Calculated properties

| Compound | Case | Method | Remark | E_B(Ti 2p3/2) (adsorbate-free surface E_vac = 0, calibrated to one experimental line) [eV] |
|---|---|---|---|---|
| bare anatase TiO2(101) | surface Ti atom (bonded to 5 O, and to Cl of the adsorbate; 0.8 Å below the adsorbate-free surface's top heavy atom) beside intact adsorbed HCl, coverage 0.86 per nm² | HSE06 ΔSCF on r²SCAN+rVV10 geometries | its lab check passed, but had no case like this; its calibration, in a metal, may not carry over; less sure for a transition metal in a compound | 463.61 |